DFT results

With LAK, we obtain for high quartz (silica) an energy relative to the P6322 phase of -9.04 meV/atom.